Calculations on fluorine substituting for sulfur in MgZnSeS (space group R3m) with r2SCAN with HSE06 band edges (remark: further charges may be stable) yield a zero-phonon transition energy for hole capture by the q = -1 defect of 2.41 eV, a structural relaxation energy after a defect of charge -1 captures a hole of 0.98 eV, a ⟨ħω⟩ (h⁺ capture, initial q = -1) of 27 meV, a lower-bound Huang-Rhys factor for capture of a hole by the defect with charge -1 of 36.8, a classical activation energy for non-radiative capture of a hole by the defect with charge -1 of 0.53 eV and an Eem (radiative h⁺ capture, initial charge -1) of 1.43 eV.

With HSE, we obtain for melilite-type Pr2Be2GeO7 (101) (Pr termination above 2 O, from the bulk band edges) (remark: 4f levels left out) an EA of 0.8 eV.